Computed values

Calculations on a Mo atom (in C5MoO5; bonded to 5 C and O, and to 3 Ni of the surface) of reacted Mo(CO)6 (split into C5MoO5 (on Ni) and CO (on Ni)) on clean Ni(111) (surface coverage 1.20 nm⁻²) with r2SCAN ΔSCF on r2SCAN+rVV10 geometries (remark: not checked against measurements; other products may be lower; less sure for a transition metal in a compound) yield a Mo 3d5/2 core-level shift vs. Mo bonded to 6 C in gaseous molybdenum hexacarbonyl (adsorbate-free surface work function added) of -2.21 eV, an initial-state part of the Mo 3d5/2 shift (relative to Mo bonded to 6 C in gaseous hexacarbonylmolybdenum, after adding the adsorbate-free surface's work function) of 0.52 eV and a final-state (screening) part of the Mo 3d5/2 shift (relative to Mo bonded to 6 C in gaseous hexacarbonylmolybdenum, after adding the adsorbate-free surface's work function) of -2.73 eV.
Calculations on a Mo atom (bonded to 6 C) of intact adsorbed Mo(CO)6 on pristine AlN (10-10) facet (surface coverage 1.08 nm⁻²) with PBEsol ΔSCF on r2SCAN+rVV10 geometries (remark: not checked against measurements; a bond of the surface opens; less sure for a transition metal in a compound) yield a Mo 3d5/2 chemical shift relative to Mo bonded to 6 C in gas-phase hexacarbonylmolybdenum(0) of -2.54 eV.
With RPBE ΔSCF on r2SCAN+rVV10 geometries, we obtain for a Mo atom (in ClMoO2; bonded to 2 O and Cl, and to Co of the surface) of the adsorbed product of the step MoO2Cl2 → MoO2Cl* + Cl* on clean Co(0001) (surface coverage 1.19 nm⁻²) (remark: not checked against measurements; the product may have lower forms; less sure for a transition metal in a compound) a vacuum-referenced Mo 3d5/2 binding-energy shift (work function of the adsorbate-free surface added) vs. gas-phase MoO2Cl2 (Mo bonded to 2 O and 2 Cl) of -5.13 eV.